Task: estimate the HSE06 hybrid DFT result for Ca2ScAuO6 in Fm-3m.
Answer: calculated energy gap 3.56 eV

Task: estimate the PBE0 result for CaAl4O7 in C2/c.
Answer: calculated energy gap 6.56 eV

Task: estimate the optB86b-vdW result for BaLaP<sub>2</sub>Pd<sub>2</sub> in #164.
Answer: calculated energy gap 0.00 eV

When unstrained MgTiO3 (R-3) is measured, the band gap is 3.7 eV (298 K).
Q: What does DD-r²SCANH+SOC give for magnesium titanate in #63 (constrained to the MgGeO<sub>3</sub> lattice)?
A: The calculated energy gap is 3.91 eV.

Task: estimate the DSH result for F<sub>6</sub>NO<sub>2</sub>V in #65 (at 1 GPa).
Answer: calculated energy gap 8.11 eV

As measured, Sb2O3 (senarmontite, Fd-3m) has a band gap of 4.2 eV.
Q: What does HSEsol give for antimony(III) oxide in #14?
A: The calculated energy gap is 3.26 eV.

Q: What does HISS give for ordered NaGaS<sub>0.5</sub>Se<sub>1.5</sub> in #5?
A: The calculated energy gap is 3.56 eV.

Q: What does DD-r²SCANH give for FHS in #19?
A: The calculated energy gap is 4.65 eV.

Task: estimate the HSE06 hybrid DFT result for Al<sub>2</sub>O<sub>7</sub>Si<sub>2</sub> in #12.
Answer: calculated energy gap 7.33 eV

Q: What does WC give for lead metatantalate in #123 (ε_[001] = +1.5%, uniaxial)?
A: The calculated energy gap is 1.97 eV.

Task: estimate the r2SCAN meta-GGA result for ordered Mg<sub>0.25</sub>Hg<sub>0.5</sub>Zn<sub>0.25</sub>Te in #25.
Answer: calculated energy gap 0.74 eV

Q: What does optB88-vdW give for NaO3 in P21 (at 5 GPa)?
A: The calculated energy gap is 0.00 eV.

Q: What does HSE06 hybrid DFT give for Ni2CuGa in P4/mmm?
A: The calculated energy gap is 0.00 eV.

Experiment gives La2Hf2O7 (Fd-3m) a band gap of 5.6 eV (film, photoconductivity).
Q: What does RS-DDH give for La2Hf2O7 in C2/m (on the lattice of La2Ti2O7)?
A: The calculated energy gap is 6.08 eV.

Task: estimate the HSE06 hybrid DFT result for IrPt2Ag in Pmmm (on the lattice of IrPt2Cu).
Answer: calculated energy gap 0.00 eV

Task: estimate the HSE06+D3 result for ordered MgBr<sub>0.5</sub>I<sub>1.5</sub> in #6.
Answer: calculated energy gap 4.55 eV